Computed values

compound & symmetry & case & method & remark & result \\
\hline
Ag & Im$\bar{3}$m & - & PET-MAD-S 1.6 (machine-learned potential) & - & C$_{11}$ 75.48 GPa; C$_{12}$ 83.86 GPa; C$_{44}$ 55.19 GPa \\
WPH & P$\bar{6}$m2 & with the lattice vectors of WPF & rev-vdW-DF2 & - & density of states within about 0.2 eV of the Fermi energy 0.620 states/eV per atom \\
Mo$_{7}$Ir$_{3}$ & P3m1 & - & PBEsol & - & mean atomic volume 15 Å^3/atom \\
ordered ZrS$_{1.5}$Te$_{0.5}$ & R$\bar{3}$m & - & PBEsol & - & mean atomic volume 24 Å^3/atom \\
BaCaNb$_{2}$O$_{6}$ & P4/mmm & - & WC & doubtful & density of states within about 0.2 eV of the Fermi energy 0.250 states/eV per atom \\
MnCoFe6 & Pmm2 & at 4 GPa & PBEsol & - & density of states within about 0.2 eV of the Fermi energy 1.172 states/eV per atom \\
ordered PdSe$_{0.5}$Te$_{0.5}$ & P$\bar{6}$m2 & +2% isotropic strain within the (11$\bar{2}$0) plane & PBEsol+SOC & - & density of states within about 0.2 eV of the Fermi energy 0.537 states/eV per atom \\
TaTiO$_{4}$ & Pmmm & - & PET-OMat-S (machine-learned potential) & - & lowest zone-centre optic mode frequency (negative when imaginary) -136.2 1/cm \\